DFT results

| formula | system | functional | remark | solution energy per Be from wurtzite-type (B4) BeO, precipitating monoclinic ZrO2 [eV per Be] |
|---|---|---|---|---|
| m-ZrO2 (001) slab in vacuum (P21/c, 6 cation layers) | 2×1 cell, bare, 1 Be_Zr + 1 V_O per 54 Å² cell, dopants in the second cation layer | one-shot HSE06 on r2SCAN+rVV10 orbitals and geometries | not checked against measurements | 1.718 |